First-principles data

Ag2BGaS4 (I-4, tetragonal) by derived from AMSET without the carriers' screening of phonons (r²SCAN's bands fitted to HSE06's, with spin-orbit coupling), and from the phonons' Boltzmann equation (r²SCAN) => figure of merit zT at 600 K and optimal electron doping, with κl scaled from its 300 K value 0.453
CuTe2Y (P2/m, monoclinic) by derived from AMSET without the carriers' screening of phonons (r²SCAN's bands fitted to HSE06's, with spin-orbit coupling), and from the phonons' Boltzmann equation (r²SCAN+rVV10) => figure of merit zT at 600 K and optimal electron doping, with κl scaled from its 300 K value 0.277